DFT results

[DFT (r2SCAN)] amorphous oxide of Ga and Zn in the atomic ratio 1:1, Ga atom (bonded to 4 O; 2.96 Å from the defect) at interstitial H (charge -1; as a hydroxyl; nearest metals Zn at 2.6 Å, Ga at 2.6 Å, Zn at 2.7 Å, Zn at 2.8 Å and Ga at 2.9 Å) (remark: such values missed their lab check; a learned potential made the glass; metals trap two of the electrons): ⁷¹Ga quadrupole coupling C_Q (eQV_zz/h) = -23.8 MHz, EFG asymmetry parameter η = 0.57
[HSE06 on r²SCAN geometries] amorphous oxide of In and Ga in the atomic ratio 1:5, Ga atom (neighbours O at 1.76, 1.83 and 1.92 Å; H at 1.67 Å; nearest metal Ga at 3.07 Å; 1.67 Å from the defect) at an O vacancy holding one H (charge +1; as H on metal; the missing O was bonded to 1 In and 2 Ga; nearest metals Ga at 1.6 Å, Ga at 2.0 Å, In at 2.5 Å, Ga at 3.3 Å and Ga at 3.6 Å) (remark: such values missed their lab check; a learned potential made the glass): ⁷¹Ga quadrupole coupling C_Q (eQV_zz/h) = -21.8 MHz, EFG asymmetry parameter η = 0.47
[DFT (r2SCAN)] amorphous Ga2O3, Ga atom (bonded to 5 O at 1.90 to 2.00 Å), defect-free, quenched sample 6 (remark: such values missed their lab check; a learned potential made the glass): ⁷¹Ga quadrupole coupling C_Q (eQV_zz/h) = 22.3 MHz, EFG asymmetry parameter η = 0.08
[HSE06 on r²SCAN geometries] a-In–Ga–Zn–O with cation ratio In:Ga:Zn = 2:3:1, Ga atom (bonded to 4 O at 1.82 to 1.91 Å), defect-free, melt-quenched sample 5 (remark: such values missed their lab check; a learned potential made the glass; the sign means little, as η is near 1): ⁷¹Ga quadrupole coupling C_Q (eQV_zz/h) = -22.0 MHz
[DFT (r2SCAN)] a-In–Ga–Zn–O with cation ratio In:Ga:Zn = 1:4:1, Ga atom (bonded to 4 O at 1.82 to 1.86 Å) (the higher in coupling of 2 such), defect-free, melt-quenched sample 7 (remark: such values missed their lab check; a learned potential made the glass): ⁷¹Ga quadrupole coupling C_Q (eQV_zz/h) = 9.4 MHz, EFG asymmetry parameter η = 0.48
[DFT (r2SCAN)] amorphous oxide of In and Ga in the atomic ratio 2:1, Ga atom (bonded to 4 O; 3.73 Å from the defect) at an O vacancy (charge 0; the missing O was bonded to 4 In; nearest metals In at 1.8 Å, In at 2.1 Å, In at 2.3 Å, In at 2.7 Å and Ga at 3.7 Å) (remark: such values missed their lab check; a learned potential made the glass; the sign means little, as η is near 1): ⁷¹Ga quadrupole coupling C_Q (eQV_zz/h) = 9.8 MHz, EFG asymmetry parameter η = 0.99
[DFT (r2SCAN)] amorphous oxide of Ga and Zn in the atomic ratio 5:1, Ga atom (bonded to 4 O; to 5 O without the defect; 2.70 Å from the defect) at an O vacancy (charge +2; the missing O was bonded to 3 Ga; nearest metals Ga at 2.0 Å, Ga at 2.1 Å, Ga at 2.7 Å, Ga at 2.9 Å and Ga at 3.3 Å) (remark: such values missed their lab check; a learned potential made the glass; includes a lasting rearrangement of the glass; the sign means little, as η is near 1): ⁷¹Ga quadrupole coupling C_Q (eQV_zz/h) = -16.7 MHz, EFG asymmetry parameter η = 0.94
[LAK on r²SCAN geometries] amorphous oxide of In and Ga in the atomic ratio 1:2, Ga atom (bonded to 4 O; 3.75 Å from the defect) at an O vacancy (charge 0; the missing O was bonded to 2 In and 1 Ga; nearest metals Ga at 1.4 Å, In at 2.1 Å, In at 2.5 Å, Ga at 2.9 Å and Ga at 3.3 Å) (remark: such values missed their lab check; a learned potential made the glass; the sign means little, as η is near 1): ⁷¹Ga quadrupole coupling C_Q (eQV_zz/h) = 15.3 MHz
[HSE06 on r²SCAN geometries] amorphous oxide of Ga and Zn in the atomic ratio 1:5, Ga atom (bonded to 4 O; 3.84 Å from the defect) at an O vacancy holding two H (charge 0; as two H on metals; the missing O was bonded to 1 Ga and 3 Zn; nearest metals Ga at 1.8 Å, Zn at 2.0 Å, Zn at 2.7 Å, Zn at 2.8 Å and Zn at 3.1 Å) (remark: such values missed their lab check; a learned potential made the glass): ⁷¹Ga quadrupole coupling C_Q (eQV_zz/h) = 17.4 MHz
[LAK on r²SCAN geometries] amorphous oxide of Ga and Zn in the atomic ratio 2:1, Ga atom (bonded to 4 O; 3.06 Å from the defect) at interstitial H (charge -1; as a hydroxyl; nearest metals Zn at 2.2 Å, Zn at 2.5 Å, Ga at 2.5 Å, Ga at 2.7 Å and Ga at 2.7 Å) (remark: such values missed their lab check; a learned potential made the glass; the structure isn't a minimum in HSE06; metals trap two of the electrons; includes a lasting rearrangement of the glass): ⁷¹Ga quadrupole coupling C_Q (eQV_zz/h) = 15.8 MHz
[HSE06 on r²SCAN geometries] a-In–Ga–Zn–O with cation ratio In:Ga:Zn = 3:2:1, Ga atom (bonded to 4 O; to 5 O without the defect; 3.62 Å from the defect) at interstitial H (charge -1; as H on metal; nearest metals Ga at 1.7 Å, Zn at 1.7 Å, Ga at 2.4 Å, In at 2.9 Å and In at 2.9 Å) (remark: such values missed their lab check; a learned potential made the glass; usually not the lowest form at this charge): ⁷¹Ga quadrupole coupling C_Q (eQV_zz/h) = 12.8 MHz
[HSE06 on r²SCAN geometries] InGaZnO4 quenched into the amorphous state at 3 K ps⁻¹, Ga atom (bonded to 4 O at 1.82 to 1.86 Å) (the highest in coupling of 3 such), defect-free, melt-quenched sample 6 (remark: such values missed their lab check; a learned potential made the glass; the sign means little, as η is near 1): ⁷¹Ga quadrupole coupling C_Q (eQV_zz/h) = 7.3 MHz